First-principles data

## am-InGaZnO4, In atom (with a share of the trapped electrons; neighbours O at 2.11, 2.11, 2.13 and 2.28 Å; nearest metal In at 3.11 Å; 2.1 Å from the defect) at an O vacancy (charge 0; the missing O was bonded to 2 In, 1 Ga and 1 Zn; nearest metals In at 1.9 Å, Zn at 2.0 Å, Ga at 2.0 Å, In at 2.1 Å and Zn at 3.3 Å)
HSE06 ΔSCF on r2SCAN geometries results
remark: not checked against measurements; a learned potential made the glass
core-level In 3d binding-energy shift (relative to its element's mean in the defect-free film): -0.20 eV